Computed values

Task: estimate the PBEsol result for B2AlSb3 (space group Cm).
Answer: lattice parameter a 6.813 angstrom, lattice parameter b 11.77 angstrom and cell parameter along the c axis 3.872 angstrom

Task: estimate the HSE06@PBE result for the Ca3SSe2 (11-20) surface (space group P-6m2) (4.1 Å film).
Answer: calculated E_gap 3.51 eV

Q: What does PBE give for the MnFe2Co2 (001) surface (space group C2/m) (13.6 Å film)?
A: The magnetic moment per atom is 2.31 μ_B/atom.

Task: estimate the PBE0 result for As substituting for Ge (As_{Ge}) in 2H-SiGe (25% As).
Answer: calculated occupied-unoccupied gap 0.000 eV

Task: estimate the LDA result for the Na2Mg2SbAs (110) surface (space group Pmma) (6.7 Å film) (remark: doubtful: it includes the strain energy of another functional's geometry).
Answer: surface energy per unit area 0.66 J m-2

Task: estimate the LDA result for I substituting for S (I_{S}) in Ga4TeSSe2 (space group P3m1) (1 in 4) (remark: doubtful).
Answer: total spin moment m_s of the cell 0.001 μ_B and maximum atom-resolved spin moment 0.000 μ_B

Task: estimate the PBE result for O substituting for N (O_{N}) (next to 5 Nb and 1 Ti) in TiNb2CN2 (space group I4mm) (25% O).
Answer: density of states N(E) averaged over approximately E_F ± 0.4 eV 0.416 states/eV per atom

Task: estimate the PET-MAD-S 1.6 (machine-learned potential) result for HfZrN2 (space group P-6m2).
Answer: volume per atom 11.8 Å³ per atom

Task: estimate the PBE result for a neutral Pb antisite on the S site (Pb_{S}) (site 1 of 2) in Pb4S2SeTe (space group P2/m) (32-atom cell).
Answer: mean radial shift ⟨Δr⟩ of the defect's first neighbours (negative if inward) 0.144 angstrom and maximum host-atom displacement 0.167 angstrom

Task: estimate the PBE result for Y4HfZr3O14 (space group R-3m).
Answer: alloy formation enthalpy from the Fd-3m parent compounds Y2Hf2O7 and Y2Zr2O7 0.207 meV/atom

Task: estimate the PBEsol result for Se substituting for Br (Se_{Br}) in a sheet of MoAsBr (1 in 12).
Answer: lattice parameter a 3.255 angstrom, distance between the outermost atomic planes 3.528 angstrom, average of the 3 shortest interatomic distances from the doping site 2.488 angstrom and relative change in area per atom 0.844 %

Task: estimate the PBEsol result for Zn substituting for Al (site 1 of 3) in InAlPAs (space group P3m1) (1 in 9).
Answer: substitutional energy 1.06 eV

Task: estimate the rev-vdW-DF2 result for a neutral O interstitial in HfZrSn2S4Se4 (space group P3m1) (36-atom cell, from the pure elements).
Answer: formation energy -1.30 eV

Q: What does PBEsol give for B2 ZrRu?
A: The density of states N(E) averaged over approximately E_F ± 0.4 eV is 0.358 states/eV per atom, the Drude plasma energy ħω_p averaged over directions is 4.921 eV and the direction-averaged ρλ is 15.95 10⁻¹⁶ Ω m².

Task: estimate the HSEsol result for Li2BaMgAsPO8 (space group P3).
Answer: calculated E_gap 6.21 eV

Task: estimate the PBE+D3(BJ) result for a neutral vacant Te site (Va_{Te}) (next to 3 Sb) in BiSbTe3 (space group R3m) (35-atom cell).
Answer: mean radial shift ⟨Δr⟩ of the defect's first neighbours (negative if inward) -0.121 angstrom and maximum host-atom displacement 0.133 angstrom

Q: What does PBEsol give for the NbMo (010) surface (space group Cmmm) (13.6 Å film)?
A: The density of states N(E) averaged over approximately E_F ± 0.2 eV is 0.780 states/eV per atom.

Task: estimate the PBEsol result for Zr2ScN3 (space group Immm).
Answer: heat of formation -2.05 eV atom⁻¹

Q: What does PBE give for the (001) surface of MgC2 (space group I4/mmm) (14.1 Å film)?
A: The valence band maximum below the vacuum level is 6.76 eV.

Q: What does PBE+D3(BJ) give for a two-dimensional (2D) nanosheet of GeS2 (space group P42/nmc) (4 layers)?
A: The calculated minimum direct band gap is 1.423 eV.

Task: estimate the PBE result for BaHfAl4 (space group F-43m).
Answer: lattice parameter a 7.986 angstrom

Q: What does revPBE+D3(BJ) give for SeS2 (space group C2) (remark: doubtful: it includes the strain energy of another functional's geometry)?
A: The enthalpy of mixing ΔH_mix with respect to pure P3121 selenium and P3121 sulfur is 21.55 meV/atom.

Q: What does PBE give for MgZn3O4 (space group Cm)?
A: The lattice parameter a is 21.80 angstrom, the lattice parameter b is 3.291 angstrom and the cell parameter along the c axis is 5.676 angstrom.

Q: What does r2SCAN give for a neutral vacant As site (Va_{As}) (site 3 of 5) in In4AlAs5 (space group Cm) (30-atom cell)?
A: The mean radial shift ⟨Δr⟩ of the defect's first neighbours (negative if inward) is -0.339 angstrom and the maximum host-atom displacement is 0.504 angstrom.

Q: What does r2SCAN give for a film with its surfaces parallel to the (001) planes of AuCu5 (about 13 Å thick ({111} on the underlying cubic axes), with Ni for the outermost Cu)?
A: The magnetic moment per atom is 0.28 μ_B/atom.

Task: estimate the PBEsol result for the SnSiGe2 (11-20) surface (space group P3m1) (6.2 Å film, hydrogen-capped).
Answer: centre-to-centre vertical distance between the film's highest and lowest atoms other than hydrogen 4.196 angstrom and d_min (non-H atoms only) 2.406 angstrom

Task: estimate the LDA result for a sheet of ZnGeBr6 (space group R3) (1 layer).
Answer: electron affinity χ 5.76 eV

Q: What does PBEsol give for Nb4As3P (space group Cm)?
A: The heat of formation is -0.84 eV atom⁻¹.

Q: What does MS2 give for S substituting for P (S_{P}) (next to 3 Mo, 1 Ta and 2 W) in TaWMo2P4 (space group Amm2) (8.33% S)?
A: The density of states N(E) averaged over approximately E_F ± 0.4 eV is 0.453 states/eV per atom.

Q: What does r2SCAN give for the (001) surface of rock-salt HfN (space group Fm-3m) (11.3 Å film)?
A: The density of states N(E) averaged over approximately E_F ± 0.2 eV is 0.306 states/eV per atom.

Q: What does PBEsol give for a neutral vacant C site (Va_{C}) (site 2 of 3) in Hf3W3C5 (space group Cm) (33-atom cell)?
A: The density of states N(E) averaged over approximately E_F ± 0.4 eV is 0.347 states/eV per atom.

Task: estimate the LDA result for the Pb2ZrTiO6 (010) surface (space group Amm2) (4.0 Å film).
Answer: valence band maximum below the vacuum level 5.18 eV